crystal	symmetry	system	theory	remark	result
Ta3ZrCa3N8	R-3m, no. 166	point defect Vac(Ca)^{×}, supercell of 30 atoms	r2SCAN meta-GGA	-	mean outward NN displacement Δr around the defect 0.077 Å; maximum host-atom displacement 0.257 Å
Ga6P2AsSb3	P1, no. 1	point defect Vac(P)^{×} (site 2 of 2), supercell of 24 atoms	r2SCAN meta-GGA	-	mean outward NN displacement Δr around the defect -0.159 Å; maximum host-atom displacement 0.658 Å
Al3W	Pmm2, no. 25	point defect Vac(Al)^{×} (site 2 of 3), supercell of 32 atoms	r2SCAN meta-GGA	-	mean outward NN displacement Δr around the defect -0.045 Å; maximum host-atom displacement 0.104 Å
V2Mn4GeSi	P4/mmm	neutral V-on-Ge antisite, 32-atom cell	DFT (PBEsol)	-	mean outward NN displacement Δr around the defect -0.050 Å; maximum host-atom displacement 0.050 Å
GaZrSc2N	P4/mmm, no. 123	point defect Vac(Ga)^{×}, supercell of 40 atoms	r2SCAN meta-GGA	-	mean outward NN displacement Δr around the defect 0.039 Å; maximum host-atom displacement 0.044 Å
TiBr2I	Ama2, no. 40	point defect Vac(Ti)^{×}, supercell of 32 atoms	rVV10	-	mean outward NN displacement Δr around the defect -0.080 Å; maximum host-atom displacement 0.366 Å
Al10Cu3Ru2	P-1, no. 2	point defect Al(Cu)^{×} (site 2 of 2), supercell of 30 atoms	r2SCAN meta-GGA	-	mean outward NN displacement Δr around the defect 0.110 Å; maximum host-atom displacement 0.144 Å
GeBiTe3	P-1	neutral Te vacancy (6-fold site), 30-atom cell	rVV10	-	mean outward NN displacement Δr around the defect 0.050 Å; maximum host-atom displacement 0.167 Å
Rh2IrHf	P4/mmm, no. 123	point defect Rh(Hf)^{×}, supercell of 32 atoms	r2SCAN meta-GGA	-	mean outward NN displacement Δr around the defect -0.064 Å; maximum host-atom displacement 0.076 Å
MnTa2Se4	P-1, no. 2	point defect Vac(Ta)^{×}, supercell of 28 atoms	DFT (PBEsol)	-	mean outward NN displacement Δr around the defect -0.028 Å; maximum host-atom displacement 0.258 Å
Zn5Cd3Se8	Pmm2, no. 25	point defect Vac(Cd)^{×} (site 3 of 3), supercell of 32 atoms	r2SCAN meta-GGA	-	mean outward NN displacement Δr around the defect -0.170 Å; maximum host-atom displacement 0.172 Å
ZnCaSbH	P3m1, no. 156	point defect Vac(Sb)^{×}, supercell of 36 atoms	r2SCAN meta-GGA	-	mean outward NN displacement Δr around the defect -0.891 Å; maximum host-atom displacement 0.891 Å
Cu3Pd4As	I4/mmm, no. 139	point defect Pd(Cu)^{×} (next to 1 As, 5 Cu and 8 Pd), supercell of 32 atoms	r2SCAN meta-GGA	-	mean outward NN displacement Δr around the defect 0.035 Å; maximum host-atom displacement 0.175 Å
In6As5Sb	C2	neutral In-on-As antisite (site 4 of 5), 36-atom cell	r2SCAN meta-GGA	-	mean outward NN displacement Δr around the defect 0.122 Å; maximum host-atom displacement 0.175 Å
Ir9ZrSc2	P4/mmm, no. 123	point defect Vac(Ir)^{×} (site 3 of 4), supercell of 24 atoms	r2SCAN meta-GGA	-	mean outward NN displacement Δr around the defect -0.015 Å; maximum host-atom displacement 0.040 Å
Ga8NiMg2	P4/mmm, no. 123	point defect Vac(Ga)^{×} (site 1 of 3), supercell of 33 atoms	r2SCAN meta-GGA	-	mean outward NN displacement Δr around the defect -0.153 Å; maximum host-atom displacement 0.942 Å
Al3Ga2P4As	Imm2, no. 44	point defect Vac(Al)^{×} (site 1 of 3), supercell of 30 atoms	r2SCAN meta-GGA	-	mean outward NN displacement Δr around the defect -0.099 Å; maximum host-atom displacement 0.199 Å
Zn4Pd5Ta	P4/mmm, no. 123	point defect Vac(Zn)^{×} (site 1 of 2), supercell of 40 atoms	r2SCAN meta-GGA	doubtful: the cell, or its vacuum, may be too small for this result	mean outward NN displacement Δr around the defect -0.033 Å
Mo4TaSi3	C2/c, no. 15	point defect Vac(Si)^{×} (next to 8 Mo and 2 Ta), supercell of 32 atoms	r2SCAN meta-GGA	-	mean outward NN displacement Δr around the defect -0.035 Å; maximum host-atom displacement 0.138 Å
Y8As3Te4S	R-3m, no. 166	point defect Vac(Te)^{×} (site 1 of 2), supercell of 32 atoms	r2SCAN meta-GGA	-	mean outward NN displacement Δr around the defect -0.034 Å; maximum host-atom displacement 0.050 Å
PdPtTe2Se2	Pc, no. 7	point defect Te(Se)^{×} (next to 1 Pd, 2 Pt and 1 Te), supercell of 24 atoms	r2SCAN meta-GGA	-	mean outward NN displacement Δr around the defect 0.064 Å; maximum host-atom displacement 0.075 Å
Ni2CsF6	I41/amd, no. 141	point defect Vac(Cs)^{×}, supercell of 36 atoms	r2SCAN meta-GGA	-	mean outward NN displacement Δr around the defect 0.039 Å; maximum host-atom displacement 0.189 Å
Sc4RhZnGa2	R-3m	neutral Zn-on-Ga antisite, 32-atom cell	r2SCAN meta-GGA	-	mean outward NN displacement Δr around the defect -0.007 Å; maximum host-atom displacement 0.110 Å
FePSe	P21/c, no. 14	point defect Vac(Fe)^{×}, supercell of 48 atoms	r2SCAN meta-GGA	-	mean outward NN displacement Δr around the defect 0.098 Å; maximum host-atom displacement 0.319 Å